DFT results

Q: What does GGA-PBEsol give for ZnCdSi2P4 [I-4, #82] (temperature: 300, grain: 20)?
A: The lattice thermal conductivity in its best direction at 300 K by the Boltzmann equation in PBEsol is 15.52 W/(m K), the mean lattice thermal conductivity with one isotope of each element at 300 K by the Boltzmann equation in PBEsol is 15.48 W/(m K), the share of the heat-carrying phonons' scattering that is by four-phonon collisions at 300 K by the Boltzmann equation in PBEsol is 8.3 %, the free path beyond which half of the heat is carried at 300 K by the Boltzmann equation in PBEsol is 436.2 nm, the lattice thermal conductivity along a at 300 K by the Boltzmann equation in PBEsol is 15.52 W/(m K) and the lattice thermal conductivity along b at 300 K by the Boltzmann equation in PBEsol is 15.52 W/(m K).